Calculated properties

When monoclinic Y3RhGa3 (C2/m, no. 12) is calculated with DFT-r2SCAN, the enthalpy of formation is -0.82 eV/atom.
When rhombohedral Zr2V3Ru (R-3m, no. 166) is calculated with DFT-r2SCAN, the enthalpy of formation is -0.28 eV/atom.
We ran r²SCAN+rVV10 on Cu2NpCl6 (P21/c) and found that its enthalpy of formation is -1.52 eV/atom.
When tetragonal AgCdFeF6 (P42nm, no. 102) is calculated with r²SCAN+U, the enthalpy of formation is -2.24 eV/atom.
When tetragonal ZrV2Ru3 (P4/mmm, no. 123) is calculated with DFT-r2SCAN, the enthalpy of formation is -0.40 eV/atom.
We ran DFT-r2SCAN on Y2Pd3Ge2 (C2/m) and found that its enthalpy of formation is -0.92 eV/atom.
When SrZnNpO5 (C2/c) is calculated with r²SCAN+U, the enthalpy of formation is -2.78 eV/atom.
We ran DFT-r2SCAN on orthorhombic YAu (Cmcm, no. 63) and found that its enthalpy of formation is -0.96 eV/atom.